We ran CCSD(T)//ωB97X-D3(BJ) on TaHF4 + SiH4 → TaH2F3 + SiH3F (gas-phase ligand exchange) (remark: not checked against measurements; its basis overbinds saddles with such heavy atoms, so the barrier is probably too low) and found that its activation enthalpy at 298 K (from separated reactants, singlet path) is 78.5 kJ/mol.
When an O atom (neighbours Zn at 1.89 Å (which has 3 O), Ga at 1.91 Å (5 O), Ga at 1.94 Å (6 O)) in a-GaZnO (Ga:Zn = 5:1) (defect-free, quenched sample 6) is calculated with HSE06 ΔSCF on r2SCAN geometries (remark: not checked against measurements; a learned potential made the glass), the core-level O 1s binding-energy shift (relative to its element's mean in the defect-free film) is -1.15 eV.
We ran r2SCAN+rVV10 on one Cs adatom on unsupported monolayer 1H-MoS2 with both S sites of one vertical column occupied by O (remark: this method missed its lab check) and found that its binding energy (at its deepest site, against the free atom, positive if bound) is 2.67 eV, its energy relative to the free atom (at the transition state for passing through) is 9.96 eV, its energy relative to bulk Cs (at its deepest site) is -1.89 eV, its energy relative to bulk Cs (at the transition state for passing through) is 10.74 eV, its energy relative to an adatom on the pristine sheet (at its deepest site) is -0.49 eV and its energy relative to an adatom on the pristine sheet (at the transition state for passing through) is 12.14 eV.
When H interstitial in amorphous In-Sn-Zn-O (In:Sn:Zn = 1:1:1) (150-atom sample no. 1) is calculated with r²SCAN (remark: a learned potential made the glass; not checked against measurements), the mean energy over all O sites, relative to the most stable form found (charge +1) is 1.04 eV and the standard deviation of the energy over all O sites (charge +1) is 0.36 eV.
We ran r2SCAN molecular dynamics on the recoil ejection of SiHO from the surface of Si0.5Ge0.5(100)-(2×1), with one H on each dimer atom, then modified (added O: 1.6 per nm²) (kick along the outward normal to the group SiHO as a whole with ligands that it shared with its neighbours, which has 2 Si-Ge and 1 O-Si bonds to the surface and whose Si lies 1.36 Å below the highest atom, 1.22 nm² cell at 0 K) (remark: not checked against measurements) and found that its outward kinetic energy left to the SiHO once it has escaped (estimated after a recoil of 10.34 eV) is 0.80 eV and its outward kinetic energy left to the SiHO once it has escaped (estimated after a recoil of 10.73 eV) is 1.43 eV.
When a shorted capacitor of tetragonal (P42/nmc) HfO2 (100) between Ta-ended TaN(111) electrodes (8 cation planes thick, clamped to the polar phase's lattice, pseudocubic indices, fourfold axis in the plane along the polar phase's long axis, rock-salt TaN strained to fit the film, abrupt single-domain model) is calculated with TASK on r2SCAN+rVV10 geometries (remark: not checked against measurements; an electrode reconstructed), the out-of-plane electric field in the film (magnitude) is 0.1 MV/cm.
When the aqueous conversion of [Fe(C3H4N2)2(OH)(H2O)3]²⁺ (octahedral, sextet, ligand bound by 2 ring N, protonated at ring N ×2) to [Fe(C3H4N2)2(OH)(H2O)2]²⁺ (trigonal bipyramidal, sextet, ligand bound by 2 ring N, protonated at ring N ×2) (balanced by liquid water; ligand, in any protonation state: pyrazole) is calculated with PBE0-D3(BJ)/SMD//B3LYP-D4 with no outer waters (remark: not checked against measurements), the standard Gibbs energy change at 25 °C is 19.6 kJ/mol.
We ran HSE06 on Mg replacing Si adjacent to Al replacing Si in 4H-carborundum (in its lowest form at each charge) (remark: the spin is unsure; not checked against measurements) and found that its change in formation energy at a hydrostatic volume change of -1.5% (charge -1, Fermi level at the valence band top) is 246 meV, its change in formation energy at a hydrostatic volume change of +1.5% (charge -1, Fermi level at the valence band top) is -245 meV, its change in formation energy at -2% biaxial strain in the (001) plane (charge -1, Fermi level at the valence band top) is 565 meV, its change in formation energy at +2% biaxial strain in the (001) plane (charge -1, Fermi level at the valence band top) is -772 meV, its change in formation energy at -1% strain under uniaxial stress along [100] in the most favourable orientation (charge -1, Fermi level at the valence band top) is 36 meV and its change in formation energy at +1% strain under uniaxial stress along [100] in the most favourable orientation (charge -1, Fermi level at the valence band top) is -205 meV.
We ran HISS on a Cu interstitial defect adjacent to B replacing Si in quartz (silicon dioxide) (P3221) (net spin 1 μB at charge +1 and 0 μB at charge 0) (remark: such values missed their lab check) and found that its relaxation energy (charge +1, from the geometry of charge 0) is 1.30 eV, its Huang Rhys factor (charge +1, from the geometry of charge 0) is 55, its effective phonon energy (charge +1, along the +1/0 configuration coordinate) is 19 meV, its relaxation energy (charge 0, from the geometry of charge +1) is 1.35 eV, its Huang Rhys factor (charge 0, from the geometry of charge +1) is 61 and its effective phonon energy (charge 0, along the +1/0 configuration coordinate) is 17 meV.
When a Cu interstitial defect in monoclinic hafnium dioxide (P21/c) (charge +1, no free-carrier scattering, averaged over directions) is calculated with r2SCAN + T-matrix and Boltzmann transport (remark: this method missed its lab check on dopants that give free carriers; the defect's scattering is probably a little low; the host's anharmonic force constants fit less well than usual), the lattice thermal conductivity at 300 K (1e17 defects/cm³) is 13.0 W/(m K), the lattice thermal conductivity at 300 K (1e18 defects/cm³) is 13.0 W/(m K), the lattice thermal conductivity at 300 K (1e19 defects/cm³) is 12.8 W/(m K), the lattice thermal conductivity at 300 K (1e20 defects/cm³) is 11.3 W/(m K) and the lattice thermal conductivity at 300 K (1e21 defects/cm³) is 6.88 W/(m K).
When the fourth transition state in the aqueous cleavage of the Si-O bond of Si(NH2)2(OH)-OSiH3 (a cluster model of silicon oxynitride) by HF with H3PO4 (3 further explicit waters, etchant at 1 mol/L, its parts already together, associative path; at this point: H transfer) is calculated with ωB97M-V/SMD//B3LYP-D4, the Si-O Wiberg bond order (bond to the leaving group) is 0.53, the intrinsic atomic orbital charge on the central Si is 1.84 e and the intrinsic atomic orbital charge on the leaving O is -1.00 e.
We ran rev-vdW-DF2//r2SCAN+rVV10 on the etch step (*Ge)SiH(OH)2 + HF(g) → *GeH + SiHF(OH)2(g) (HF breaking the last Si-Ge back bond) on Ge(111), with one H on each top Ge atom (1.25 nm² cell) (remark: not checked against measurements) and found that its adsorption energy before reaction (negative if bound) is -0.45 eV, its reaction energy (from the separated reactants to the separated products) is -1.08 eV, its reaction energy (from the separated reactants to the adsorbed products, before desorption) is -1.25 eV and its desorption energy of the gaseous product is 0.17 eV.